DFT results

Within RPBE on r²SCAN+rVV10 geometries, a wurtzite GaN(0001) thin film sandwiched between WSi2(110) electrodes under short-circuit conditions (8 cation planes thick, tetragonal WSi2 strained to fit the film, abrupt single-domain model) (remark: the same calculation in HSE06 missed its lab check; the electrode is strained by up to 6.1%; an electrode reconstructed; in GaN, electron barriers came out too high and hole barriers too low) is found to have an electron Schottky barrier height with polarization pointing away from the interface of 0.34 eV, an n-type Schottky barrier with polarisation pointing towards the interface of 1.20 eV, a Schottky barrier for holes ΦBp (P away from the contact) of 1.66 eV and a p-type Schottky barrier with polarisation pointing towards the interface of 0.80 eV.

One impact of a neutral 15 eV Ar atom on uncovered Cu(111) substrate (launched straight down at a 0 K slab, toward a spot 0.1 Å from the highest Cu atom, on a line 0.10 Å from a top Cu and 1.36 Å from another Cu 2.1 Å below the top) was studied in PBEsol molecular dynamics (remark: not checked against measurements; one trajectory, not a mean), where its maximum depth d_max of Ar below the topmost host atom (negative above it) equals -1.34 angstrom and its greatest recoil energy of any of the slab's atoms equals 10.23 eV.

Within DFT-LDA, rutile TiO2 with 1 Zr for Ti in 8 formula units ((110) film clamped to the lattice of MoO2, space group Cm, the ideal rutile cell's axes a ≤ b, single domain at 0 K and fixed strain) (remark: the same calculation in r2SCAN+rVV10 missed its lab check; for one orientation of the dopants; the cell is polar, so this may be a frozen ferroelectric's response; undoped rutile TiO2 comes out much too soft) is found to have a smallest principal static dielectric constant εs,min of 31.9, an intermediate principal static dielectric constant of 68.8 and a largest principal static dielectric constant of 75.1.

Within r²SCAN molecular dynamics, a struck Si lattice atom in Si (space group Fd-3m) (144-atom simulation box at 0 K, 4 bonded Si neighbours, knock-on along [-1 -0.52 -0.09] at 43° to the direction towards one of them, Si atom 3.7 Å forward along the recoil axis and 1.2 Å off it) (remark: not checked against measurements; may be too low, as the damage wasn't relaxed; from the kinematics of one head-on collision with a free atom) is found to have an E_min of Xe ions to transfer Ed (any surviving defect) of 58.9 eV and an E_min of electrons to transfer Ed (any surviving defect) of 331 keV.

An O atom (bonded to 2 Ga and 1 Zn; 3.90 Å from the defect) at interstitial H (charge +1; as a hydroxyl; nearest metals Ga at 2.3 Å, Zn at 2.4 Å, Ga at 3.3 Å, Zn at 3.3 Å and Zn at 3.4 Å) in amorphous indium gallium zinc oxide with an atomic ratio of In:Ga:Zn = 1:3:2 was studied in DFT (r2SCAN) (remark: not checked against measurements; a learned potential made the glass; without the cell's charged background, about 0.2 eV higher per unit of positive charge; with the core hole its sign may differ), where its O 1s binding energy shift in the initial-state approximation, relative to the O mean in the pristine film equals 0.19 eV and its initial-state O 1s core-level binding energy shift relative to the same atom in the defect-free structure equals 0.29 eV.

the aqueous cleavage of the Si-N bond of Si(NHSiH3)2F-NHSiH3 (a cluster model of silicon nitride) by HCl (3 further explicit waters, etchant at 1 mol/L, its parts already together, associative path) was studied in PBE0-D3(BJ)/SMD//B3LYP-D4 (remark: this method missed its lab check), where its ΔG of the reactant complex vs. separated reactants (25 °C) equals 20.8 kJ mol⁻¹, its Gibbs free energy change at 25 °C from the separated reactants to transition state 1 (Si-Cl bond-forming step) equals 39.7 kJ mol⁻¹, its Gibbs free energy change for forming the intermediate adduct from the separated reactants at 25 °C equals 30.5 kJ mol⁻¹, its ΔG‡(TS2) with respect to the separated reactants for Si–N bond scission at 25 °C equals 59.1 kJ mol⁻¹ and its free energy of the product complex with respect to the isolated reactants at 25 °C equals 11.0 kJ mol⁻¹.

Within r²SCAN+rVV10, polar orthorhombic ZrO2 (space group 29) with cation-site Mg at 3.12% and compensating O vacancies on 1.56% of the O sublattice (film orientation (001), +1% biaxial strain, Zr31MgO63 simulation cell, one quasi-random structure) is found to have a density (ρ) of 5.828 g cm⁻³ and an effective frequency of the polar phonons of 294 cm⁻¹.

Within DFT-LDA, N-doped Pca2₁ HfO2 with N substituting on 3.12% of the anion sublattice and compensating O vacancies on 1.56% of O sites (film orientation: (111), biaxial strain: 0%, cell: Hf32O61N2) (remark: not checked against measurements) is found to have an average clamped static dielectric constant of 21.1, a through-thickness static dielectric constant at fixed strain of 21.0, a ⟨ε∞⟩ of 5.24, a static k value along the long a-axis at fixed strain of 19.2, a κ along b (static, fixed strain) of 22.6 and a static k value along the polar c axis at fixed strain of 21.4.

The reaction O-[C3H9Si]* + Ru(EtCp)2 → O-Ru(EtCp)* + [C3H9Si]EtCp (Ru(EtCp)2 = bis(ethylcyclopentadienyl)ruthenium) at a full inhibitor layer of (dimethylamino)trimethylsilane (bound by SiMe3(NMe2) + H* → SiC3H9* + C2H7N; 2.7 per nm²) on a-WO3 surface (4.1 OH nm⁻²) representing the native oxide of tungsten (surface cell area 1.46 nm²) was studied in optB88-vdW//r²SCAN+rVV10 (remark: not checked against measurements; from a constrained structure, not a true saddle; one patch of a glass that a learned potential made), where its saddle-point energy relative to the isolated reactants equals 4.07 eV and its reaction barrier from the adsorbed state equals 4.95 eV.

one Cl atom replacing one O atom in amorphous In-Zn oxide (In:Zn atomic ratio 1:2) (charge -1, as a chloride ion, with two electrons trapped near it, with Cl bonded to Zn at 2.19 Å, Zn at 2.66 Å, Zn at 2.71 Å) was studied in DFT (r2SCAN) (remark: a learned potential made the glass; the ion has left its site, so it's more like an interstitial near a neutral vacancy; in a larger cell the conduction band may take its electrons), where its harmonic wavenumber of the highest localised defect vibration (host immobilised) equals 319 cm⁻¹ and its Bader charge of that Cl equals -0.68 e.

The etch step (*O)2SiF2 + H2S(g) → (*O)SiF2(SH) + *OH (H2S breaking the Si-O back bond; once the site has reacted with 1 HF) on OH-terminated SiO2(101) (α-cristobalite, single silanols, 4.9 OH nm⁻²) (cell area 1.63 nm²) was studied in HSE06-D3(BJ)//r²SCAN+rVV10 with a ωB97M-V cluster correction (remark: r2SCAN+rVV10 missed its lab check on barriers; a higher saddle may lie on the way), where its activation energy Ea with respect to the adsorbed reactant state equals 1.97 eV, its ΔETS vs. isolated reactants equals 1.47 eV and its Ea (reverse) equals 1.01 eV.

Within r²SCAN+rVV10 with PBEsol's Born charges and ε∞, Ba-substituted perovskite SrTiO3 (4 Ba on Sr sites per 8 formula units) (one quasi-random cell, (001) film clamped to the lattice of SrRuO3, space group P42mc, pseudocubic axes a ≤ b, single domain at 0 K and fixed strain) (remark: this method missed its lab check; for one orientation of the dopants; the cell is polar, so this may be a frozen ferroelectric's response; r2SCAN+rVV10 missed a lab check of how strain shifts anatase's soft mode; omits the quantum motion that keeps real SrTiO3 non-polar) is found to have a P_ind normal to the film (E = 1 MV/cm, softer sense) of 3.55 μC/cm2 and a stored energy density U (E = 1 MV/cm, out of plane, softer polarity) of 1.85 J/cm³.

Within r²SCAN with HSE06 band edges, Ti on Si's site in 3C-SiC (space group F-43m) (in the growth that favours it most, with chemical potentials relative to the elements of -1.97 eV for Ti and -0.59 eV for Si) (remark: not checked against measurements) is found to have an energy of formation for net charge 0 with the electron chemical potential at the VBM of 2.40 eV and a defect formation energy with EF halfway between the VBM and CBM of 2.40 eV.

Within r²SCAN-D4//ωB97X-D3(BJ), the gas-phase dissociative ionization e⁻ + InMe(SiH3) → In(SiH3) + CH3⁺ + 2 e⁻ (remark: not checked against measurements) is found to have a thermochemical onset at 0 K of 11.39 eV.

CHCCHCCHCHO(ads) → CHCCHCCHCO(ads) + H(ads) on the Ru(0001) surface was studied in harmonic transition-state theory on rev-vdW-DF2 (remark: this method missed its lab check on barriers), where its log₁₀ of the forward rate constant kf (s⁻¹) at 200 °C equals 13.0, its log₁₀ of the forward rate constant kf (s⁻¹) at 300 °C equals 13.0, its log₁₀ of the forward rate constant kf (s⁻¹) at 400 °C equals 13.1, its log₁₀(k_−1/s⁻¹), reverse step, per site with θ = 1 for each reacting adsorbate, T = 300 °C equals 8.4 and its reactive sticking coefficient at 300 °C (log10) equals 0.0.

The Ge–vacancy complex (GeGa–VN) in GaN (charge 0, atom: N with 3 Ga at 1.93 to 1.96 Å and 1 Ge at 1.98 Å, 2.0 Å from the defect) was studied in DFT (r2SCAN) (remark: the vacancy's electrons may be shared out unevenly), where its QTAIM atomic charge of N in the ground state equals -1.60 e and its defect-induced change in the Bader charge on nitrogen equals 0.01 e.

a pair of neutral H and Rh atoms in vacuum (energetically most favorable electronic state identified) was studied in scalar-relativistic r²SCAN, where its HOMO energy at 0.05 Å equals -3.74 eV, its HOMO energy at 0.07 Å equals -3.57 eV, its HOMO energy at 0.1 Å equals -3.44 eV, its HOMO energy at 0.125 Å equals -3.44 eV, its HOMO energy at 0.15 Å equals -3.46 eV and its HOMO energy at 0.2 Å equals -3.48 eV.

One Ne atom in Si28B6P4O75 model of BPSG with three B and two P for every 14 Si (TS at the diffusion bottleneck of one supercell, ring containing 5 Si, 1 B, 1 P and 7 O, centred 2.04 Å from the nearest atom of the undistorted network, closest approach Ne···O 2.45 Å) was studied in r²SCAN+rVV10 (remark: the glass is a bond-switching model; the top is approximate, as no saddle converged), where its Bader topological charge of Ne equals -0.02 e, its Δr_max of the host atoms equals 0.57 angstrom and its strain energy of the glass network equals 0.16 eV.

Within DFT-LDA, SrTiO3 perovskite with 2 Gd on Sr sites and 1 strontium vacancy per 8 f.u. (lowest arrangement found, stress-free, space group Pmm2, pseudocubic axes a ≤ b ≤ c) (remark: not checked against measurements; omits the quantum motion that keeps real SrTiO3 non-polar; includes local shifts around the defects) is found to have a mean Ti polar displacement ⟨ua⟩ of 0.000 angstrom, a polar displacement parallel to b averaged over titanium sites of 0.000 angstrom and an average polar shift of Ti in the c direction of 0.161 angstrom.

Cu2LiSn (space group P63/mmc) (after r2SCAN structural relaxation) was studied in r²SCAN with spin–orbit coupling, where its a-axis ρ₀λ figure of merit in the constant-mean-free-path approximation equals 14.0 ×10⁻¹⁶ Ω m², its ρ₀λ product along c (constant mean free path approximation) equals 12.5 ×10⁻¹⁶ Ω m² and its constant-mean-free-path ρλ (harmonic mean over the three principal axes) equals 13.5 ×10⁻¹⁶ Ω m².

C on Al's site next to N on O's site in α-Al2O3 (space group R-3c) (charge +1, spin 1/2, about C1 symmetry, nucleus: N with 1 C at 1.33 Å and 2 Al at 2.05 to 2.13 Å, part of the defect and with the most spin) was studied in DD-PBE0 on HSE06 geometries (remark: this charge is never the stable one), where its ¹⁴N Fermi contact hyperfine constant equals 32.4 MHz, its axial part b of the ¹⁴N hyperfine interaction (A∥ = a_iso + 2b) equals 34.3 MHz, its ¹⁴N quadrupole coupling constant e²qQ/h equals -4.27 MHz and its N↑ − N↓ in the atom's Voronoi cell equals 0.657 electrons.

the reaction CHNH2* → CNH2* + H* on Mo(321) was studied in harmonic transition-state theory on r²SCAN+rVV10//rev-vdW-DF2 (remark: the same calculation in rev-vdW-DF2 missed its lab check on barriers), where its log₁₀ of the forward rate constant kf (s⁻¹) at 200 °C equals 10.6, its log₁₀ of the forward rate constant kf (s⁻¹) at 300 °C equals 11.0, its log₁₀ of the forward rate constant kf (s⁻¹) at 400 °C equals 11.3 and its log₁₀(k_−1/s⁻¹), reverse step, per site with θ = 1 for each reacting adsorbate, T = 300 °C equals 2.5.

Within DFT-LDA, polar orthorhombic (Pca21) HfO2 with Ba on 3.12% of the cation sites and compensating vacancies on 1.56% of the O sites (clamped to the polar phase's (001) plane at -1% biaxial strain, in its own lowest orientation, one quasi-random Hf31BaO63 cell) (remark: not checked against measurements) is found to have a relative energy (polar Pca2_1 film = 0) of 0.0 meV per formula unit.

a vacancy of O at the 180° domain wall on (010) in polar orthorhombic (Pca21) HfO2 (with the tetragonal pattern reversed and the polar layers in register, which is locally Pbca, charge +2, defect at (0.25, 0.25, 0.25) of the non-polar parent's cell, 4-fold O site, one defect per 53 Å² of wall) was studied in r²SCAN+rVV10 (remark: not checked against measurements; a lower form on the path isn't counted; uncorrected for its images' field, which can attract the wall), where its defect–domain-wall binding energy (positive = attractive) equals -0.004 eV.

decomposition of adsorbed CH3C to adsorbed CH3 and adsorbed atomic carbon on Hf/N-terminated HfN(100) was studied in rev-vdW-DF2 (remark: the program warned about an electronic state), where its carbon–carbon distance in the transition structure (bond being broken) equals 2.21 angstrom, its magnitude of the imaginary frequency at the transition state in the rigid-slab approximation equals 385 cm⁻¹, its net atomic Bader charges summed over the adsorbate in the transition state equals -0.70 e and its zero-point energy correction to the forward activation energy equals -0.10 eV.

Within rev-vdW-DF2, the reaction Rh(C2H4)2(Cp)* → Rh(C2H4)(Cp)* + C2H4* on Rh(111) precovered with 5.7 NH per nm² (supercell area of 1.57 nm²) (remark: this method missed its lab check on clean surfaces' barriers; it binds differently on the clean surface) is found to have a change in transition-state energy from the clean surface, with both energies relative to the gas of 0.60 eV.

the gas-phase reaction Hf(OEt)4 + H2O → Hf(OH)(OEt)3 + EtOH was studied in CCSD(T)//PBE0-D3(BJ) (remark: not checked against measurements; the saddle lies below the separated products; the reactants first form a complex; the barrier from the reactants' complex may be much higher), where its enthalpy of activation at 298 K (one step, relative to separated reactants) equals -9.9 kJ mol⁻¹.

Within PBE0-D3(BJ), the gas-phase reaction Zr(NEt2)(OMe)3 → Zr(NHEt)(OMe)3 + C2H4 (remark: not checked against measurements) is found to have a reaction enthalpy ΔHr at T = 298 K of 92.3 kJ mol⁻¹ and a reaction entropy at 298 K and 1 bar of 164 J/(mol K).

Zn replacing Si (ZnSi) in zinc-blende GeSi (space group F-43m) was studied in r²SCAN with HSE06 band edges, where its (−/2−) defect level above the top of the valence band equals 0.48 eV and its (−/2−) defect level below the bottom of the conduction band equals 0.62 eV.

Within ωB97M-V//ωB97X-D3(BJ), the gas-phase dissociative electron attachment e⁻ + AlBr3(CO) → AlBr2(CO)⁻ (as loosely held pieces) + Br (remark: not checked against measurements) is found to have a thermochemical onset at 0 K of 1.92 eV.

atomic O adsorbed on GaAs(100)-(2×2), ending in As dimers with one H each (coverage 0.78 per nm², reacted: OH (with H from the surface, on As)) was studied in r²SCAN+rVV10 (remark: not checked against measurements; other products may be lower), where its reaction energy for chemisorption from the gas, with reaction at the surface (negative = exothermic) equals -4.93 eV.

A free-standing 0.44 nm thick (11-20) film of WC (space group P-6m2) (3 atomic layers, 300 K, current along [0001]) was studied in PBEsol on rescaled r²SCAN geometries (remark: not checked against measurements; functionals differ widely on its moments), where its ballistic conductance per unit width G/W equals 7.29 G₀/nm, its ballistic electrical conductance divided by cross-section area equals 1.30 ×10¹⁵ S/m², its ballistic conductance per unit area normalised by its bulk value equals 5.29 and its conductivity relative to bulk at the same constant relaxation time equals 3.88.